{"compound": "clean Ir(111)", "system": "surface Ir atom (bonded to H and 9 Ir, and to Si of the adsorbate; 0.2 Å above the adsorbate-free surface's top heavy atom; one of 2 alike) beside reacted SiH3 (split into SiH (on Ir) and 2 × H (on Ir)), adsorption density 0.98 nm⁻²", "method": "r²SCAN on r²SCAN+rVV10 geometries", "remark": "other products may be lower", "atoms-in-molecules (AIM) charge on Ir in the ground state [e]": -0.41, "Bader charge of Ir with the core hole (hole charge included) [e]": -0.52}
{"compound": "Hf(NEtMe)4 adsorbed on bare Co(0001)", "system": "molecular adsorbate, areal density 0.68 nm⁻²", "method": "r²SCAN+rVV10", "substrate deformation energy E_def,sub [eV]": 0.51, "deformation energy of the adsorbate [eV]": 1.07, "interaction energy between the deformed adsorbate and the deformed surface [eV]": -4.11, "dispersion component of the adsorption energy from the nonlocal correlation functional [eV]": -1.43}
{"compound": "clean (001) face of TiSi2 in the C54 structure", "system": "N atom (bonded to 2 Si and 3 Ti of the surface) of reacted NF3 (split into N (on Si and Ti), F (on Si) and 2 × F (on Ti)), adsorption density 0.64 nm⁻²", "method": "r²SCAN on r²SCAN+rVV10 geometries", "remark": "the thin slab distorts; the surface is metastable, as it has a lower form; other products may be lower", "atoms-in-molecules (AIM) charge on N in the ground state [e]": -2.20, "Bader charge of N with the core hole (hole charge included) [e]": -1.73, "increase in the adsorbate's Bader electron population with the core hole (an overestimate of the charge transfer)": 0.54}
{"compound": "Fd-3m Si_(1−x)B_x with x = 1.85% (9.2×10²⁰ substitutional B atoms per cm³)", "system": "neutral dopants in a periodic supercell, undoped r2SCAN lattice parameters", "method": "r²SCAN", "remark": "not checked against measurements", "SOC correction to EV − EF in a rigid-band model of the pristine host at equal hole density [eV]": 0.015}
{"compound": "[MoO3(C2H5O2)]- (solvent: water)", "system": "tetrahedral, singlet, ligand bound by 1 alcohol O, protonated at alcohol O; ligand, in any protonation state: ethylene glycol", "method": "B3LYP-D4/C-PCM with no outer waters", "highest normal-mode frequency (harmonic) [cm^-1]": 3622}
{"compound": "amorphous In-Ga oxide (In:Ga = 1:1)", "system": "Ga atom (bonded to 4 O; 3.54 Å from the defect) at an O vacancy (charge 0; the missing O was bonded to 2 In and 1 Ga; nearest metals In at 1.8 Å, In at 2.3 Å, Ga at 3.0 Å, Ga at 3.1 Å and Ga at 3.3 Å)", "method": "HSE06 on r²SCAN geometries", "remark": "such values missed their lab check; a learned potential made the glass", "C_Q (e²qQ/h) of ⁷¹Ga [MHz]": -18.5}
{"compound": "gas-phase dissociative ionization e⁻ + ZrCl4(PMe3) → ZrCl3(PMe3)⁺ + Cl + 2 e⁻", "method": "B2GP-PLYP-D3(BJ)//ωB97X-D3(BJ)", "remark": "not checked against measurements", "minimum energy thermochemically required for the reaction at 0 K [eV]": 10.55}
{"compound": "4H-carborundum", "system": "phosphorus replacing carbon paired with a carbon vacancy defect, 4H polytype, charge 0, spin 1/2, on the hexagonal site of C and the quasi-cubic site of C, about Cs symmetry, nucleus: Si with 4 C at 1.88 to 1.89 Å, 3.11 Å from the atom with the most spin, mean of 2 alike", "method": "r²SCAN on HSE06 geometries", "remark": "this charge is never the stable one; the isotropic part lacks core polarization", "isotropic part of the ²⁹Si hyperfine tensor [MHz]": -9.99, "²⁹Si anisotropic HFCC A_aniso (A∥ = A_iso + 2A_aniso) [MHz]": -0.74}